DFT results

r2SCAN run on cubic CoCaGe₃ (100) surface (Pm-3n, cubic), non-spin-polarized finished: surface energy = 0.95 J/m2
r2SCAN run on ThCr2Si2-type Co₂SmSi₂ (001) surface, different surface termination, without spin polarization finished: surface energy = 1.87 J/m2
r2SCAN+rVV10 run on trigonal W₂HfO₂Se₄ (0001) surface (P-3m1, trigonal) finished: surface energy = 0.20 J/m2
r2SCAN run on NiPt2 (P63/mmc), (0001) surface finished: surface energy = 1.04 J/m2
r2SCAN run on tetragonal Cd₂OSe (103) surface (I-42d, tetragonal) finished: surface energy = 0.59 J/m2
r2SCAN run on Mn6B5C (Amm2), (211) surface finished: surface energy = 2.47 J/m2
r2SCAN run on akimotoite (MgSiO₃) (R-3, rhombohedral), (2-1-13) face finished: surface energy = 1.26 J/m2
r2SCAN+rVV10 run on orthorhombic Sn₃Ba₉K₂O₄ (041) surface (Cmmm, orthorhombic) finished: surface energy = 0.63 J/m2